We ran DFT-PBEsol on AlZnY2 in Fm-3m and found that its density of states within about 0.2 eV of the Fermi level is 0.631 states/eV per atom and its mean Fermi velocity is 3.587 10⁵ m/s.
We ran DFT-HSE06 on Cu2AgNi(11-20) in R-3m (7.9 Å slab) and found that its density of states within about 0.2 eV of the Fermi level is 0.277 states/eV per atom, its spin polarisation near the Fermi level is -7.38 % and its largest spin moment on one atom is 1.023 μB.
When CoY3Te(110) in P21/m (10.4 Å slab) is calculated with DFT-HSE06, the density of states within about 0.2 eV of the Fermi level is 0.625 states/eV per atom.
When a (001) slab of NiYMg2 (~12 Å thick, indexed on the ordered crystal's axes) is calculated with DFT-HSE06, the density of states within about 0.2 eV of the Fermi level is 0.412 states/eV per atom.
We ran TASK on InAu3Y3Mg2(010) in Amm2 (19.5 Å slab) and found that its density of states within about 0.2 eV of the Fermi level is 0.690 states/eV per atom.
When GaZnSr(11-20) in P63/mmc (9.1 Å slab) is calculated with mBEEF (remark: doubtful), the density of states within about 0.2 eV of the Fermi level is 0.912 states/eV per atom.
When the (11-20) surface of Nb4V2Mo3 in P-3m1 (6.7 Å film) is calculated with r2SCAN+SOC (remark: doubtful), the density of states within about 0.2 eV of the Fermi level is 1.236 states/eV per atom.
When LaC8(10-11) in P6/mmm (9.5 Å slab) is calculated with HSEsol, the density of states within about 0.2 eV of the Fermi level is 0.192 states/eV per atom.
We ran DFT-HSE06 on Ba2As(100) in I4/mmm (7.4 Å slab) and found that its density of states within about 0.2 eV of the Fermi level is 0.492 states/eV per atom.
When BiSc5Se4(001) in Immm (9.7 Å slab) is calculated with DFT-PBEsol, the density of states within about 0.2 eV of the Fermi level is 0.661 states/eV per atom.
When PdV2(100) in P4/nmm (4.4 Å slab) is calculated with DFT-HSE06, the density of states within about 0.2 eV of the Fermi level is 0.455 states/eV per atom.
We ran DFT-HSE06 on InAg4Au(100) in C2/m (17.3 Å slab) and found that its density of states within about 0.2 eV of the Fermi level is 0.255 states/eV per atom.